Simulation summary

compound & symmetry & case & functional & shortest bond length of As at the dislocation core in the +1 charge state [angstrom] & Loewdin partial charge of the arsenic atom at the dislocation core, for overall defect charge +1 [e] & lowest-energy site to core center distance (q = +1) [angstrom] & excess Voronoi cell volume in the defect-free core at its preferred segregation site (charge state +1) [%] \\
\hline
ZnSe & F-43m & As on Se's site at the Se core of the 30° Shockley partial, Burgers vector 1/6⟨112⟩, line along ⟨110⟩, glide plane (111), lowest core structure found, one defect per 16.0 Å of line & DFT-r2SCAN & 2.38 & -0.84 & 2.0 & -0.4 \\